First-principles data

Tl₂OsCl₂F₄ in C2/m was studied in HSE06, where its calculated energy gap equals 1.9 eV.

KBiPdCl₆ in P312 was studied in r2SCAN+rVV10, where its m_h* (ab plane) equals 16 m0 and its hole effective mass along c equals 24 m0.